Computed values

At the DFT (r2SCAN) level, a Zn atom (bonded to 4 O; 3.13 Å from the defect) at interstitial H (charge +1; as a hydroxyl; nearest metals Zn at 2.4 Å, Zn at 2.6 Å, Zn at 3.1 Å, Ga at 3.1 Å and Zn at 3.1 Å) in amorphous Ga-Zn oxide (Ga:Zn = 1:5) (remark: not checked against measurements; a learned potential made the glass; without the cell's charged background, about 0.2 eV higher per unit of positive charge; with the core hole its sign may differ) shows an initial-state Zn 1s binding-energy shift (relative to its element's mean in the defect-free film) of 0.29 eV and an initial-state Zn 1s binding-energy shift (relative to the same atom without the defect) of 0.24 eV.
According to DFT (r2SCAN), a Zn atom (bonded to 4 O; to 5 O without the defect; 2.58 Å from the defect) at an O vacancy holding two H (charge +2; as one H on metal and a hydroxyl; the missing O was bonded to 2 In and 2 Zn; nearest metals Zn at 1.9 Å, In at 2.1 Å, Zn at 2.6 Å, In at 3.0 Å and In at 3.6 Å) in amorphous ternary oxide containing indium and zinc in a mole ratio of 1 to 1 (remark: not checked against measurements; a learned potential made the glass; without the cell's charged background, about 0.2 eV higher per unit of positive charge; with the core hole its sign may differ) has an initial-state Zn 1s binding-energy shift (relative to its element's mean in the defect-free film) of 0.23 eV and an initial-state Zn 1s binding-energy shift (relative to the same atom without the defect) of 0.07 eV.